First-principles data

r²SCAN+rVV10 predicts that ZrO₂ with the monoclinic P21/c structure, Na acceptors on 6.25% of the cation sublattice, O-site vacancies (4.69%) providing charge compensation (zero external stress, random alloy modelled by one Zr₃₀Na₂O₆₁ SQS) has an average Bader charge of Na of 0.87 e, an average Bader charge of Zr of 2.67 e and an average Bader charge of O of -1.34 e.